Crystal; Space group; System; Method; Result
In2 N1 P1; #160; biaxial ε_∥ = -1%, (0001) plane; PET-OMAD-S (machine-learned potential); "energy difference ΔE with respect to the unstrained lattice 1.880 meV per atom; mean in-plane stress σ_∥ (positive = tensile) -1.531 GPa"
Ni1 Si2; #225; -1% strain applied along the [001] axis; PET-OMAD-S (machine-learned potential); min. optical phonon freq. at Γ (imag. as negative) 312.1 1/cm